1. monoclinic WO3 [#14]: DFT (PBE) calculated energy gap 1.2 eV [observed: band gap = 2.8 eV (approximate)]
2. orthorhombic tantalum niobium molybdenum sulfide (TaNbMo2S8) [#44], (010) biaxial strain, ε∥ = +2%, ε⊥ = 0: PBE+D3(BJ) mean nearest-neighbour (NN) spacing 2.445 Å, minimum first-shell coordination distance d_min of Ta 2.452 Å, maximum distance from Ta to its first-shell neighbors 2.466 Å
3. Sn2Hf2TeS3Se4, nanosheet: HSE06@PBE calculated energy gap 0.5 eV
4. trigonal aluminum gallium nitride (AlGaN2) [#156]: DFT (PBEsol) crystal density 4.737 g/cm³, mean nearest-neighbour (NN) spacing 1.909 Å, cell parameter a 3.147 Å, lattice constant c 5.098 Å, mean distance d_avg of the 4 nearest atoms from the Al site 1.904 Å